Simulation summary

| Compound | Case | Functional | Remark | log10(r_Ru(0001) / r$_{bare}$ HfO$_{2}$), lower limit, at 150 °C | log10(r_Ru(0001) / r$_{bare}$ HfO$_{2}$), lower limit, at 250 °C | log10(r_Ru(0001) / r$_{bare}$ HfO$_{2}$), lower limit, at 350 °C | Upper estimate of the decadic logarithm of the uptake-rate ratio of Ru(0001) to unterminated HfO$_{2}$ at 150 °C | Upper estimate of the decadic logarithm of the uptake-rate ratio of Ru(0001) to unterminated HfO$_{2}$ at 250 °C | Upper estimate of the decadic logarithm of the uptake-rate ratio of Ru(0001) to unterminated HfO$_{2}$ at 350 °C |
|---|---|---|---|---|---|---|---|---|---|
| bare Ru(0001) versus bare amorphous HfO2 | initial uptake of tricarbonyl(trimethylenemethane)ruthenium with no inhibitor, precursor at 10 Pa | transition-state theory on optB88-vdW//r2SCAN+rVV10 (no better than guessing on published processes) | r2SCAN+rVV10 missed its lab check on sticking probabilities; first steps on ideal surfaces, not a film's selectivity; one patch of a glass that a learned potential made; the limits are for a further step that takes 1 s or no time; this approach missed its lab check on selectivity; uptake on Ru(0001) may be too high | 0.0 | 0.0 | 0.3 | 5.8 | 6.9 | 6.6 |